First-principles data

compound & symmetry & theory & spin-spiral wave vector magnitude q from the generalized Bloch theorem [° per nm] \\
\hline
Li3FeCr2O6 & C2/m & LDA+U & 0 \\
Ti2MnMgO6 & R3 & LDA+U & 0 \\